Simulation summary

| compound | system | functional | nuclear quadrupole coupling constant (NQCC) of gallium-69 [MHz] | N↑ − N↓ in the atom's Voronoi cell [electrons] |
|---|---|---|---|---|
| wurtzite GaN | Au incorporated on the Ga sublattice, charge -1, spin 1/2, about C3v symmetry, nucleus: Ga with 4 N at 1.95 to 1.96 Å, 5.19 Å from the atom with the most spin | PBEsol on HSE06 geometries | 4.31 | 0.001 |